DFT results

rev-vdW-DF2 predicts that bulk solid Hf(NO₃)₄ (molecular crystal, P21/c symmetry, primitive-cell Z = 4, hypothetical structure with the Ti analogue as template) (remark: this method missed its lab check on differences between like compounds; this functional's sublimation energies depend on the pseudopotentials) has an E_sub (no ZPE or thermal corrections) of 83.0 kJ/mol, an enthalpy change on sublimation at 298 K of 77.6 kJ/mol, a cohesive energy of the crystal relative to unrelaxed molecules of 86.2 kJ/mol and a ΔE_intra (crystal conformation → relaxed gas-phase conformation) of -3.2 kJ/mol.

r2SCAN+rVV10 predicts that a Se vacancy with added F near the interface of amorphous HfO2 on monolayer WSe2 (1.6 Å into the monolayer WSe2 from interface 1) (remark: one site in one model; includes a wider rearrangement of the stack; its depth differs with its charge; not checked against measurements) has a passivation reaction energy (negative if exothermic) exchanging atoms with F2 molecules (Fermi level at mid-gap of monolayer WSe2) of -4.70 eV and a passivation reaction energy (negative if exothermic) from HF, releasing 1/2 H2 (Fermi level at mid-gap of monolayer WSe2) of -1.89 eV.

r2SCAN on r2SCAN+rVV10 geometries gives an unsupported c-HfO₂(111) film (P-43m, 5 cation layers) (H₂O coverage of 2 per 44 Å² on each side) (remark: not checked against measurements) a bulk energy of the parent phase with respect to monoclinic P21/c bulk of 176.4 meV per cation.

rev-vdW-DF2//r2SCAN+rVV10 predicts that the reaction Hf(NEtMe)4 → Hf(NEtMe)3* + NEtMe* (Hf(NEtMe)4 = tetrakis(ethylmethylamido)hafnium) at a full inhibitor layer of ethanol (bound by EtOH → C2H5O* + ½ H2; 6.7 per nm²) on bare W(110) (1.48 nm² cell) (remark: not checked against measurements; from a constrained structure, not a true saddle; the inhibitors move aside, over an unknown barrier) has a transition-state level, with the zero of energy at the separated reactants of 5.22 eV, an activation energy from the adsorbed state of 5.87 eV and an inhibitor-induced shift in transition-state energy (inhibited minus uninhibited surface, each at its best site) of 7.92 eV.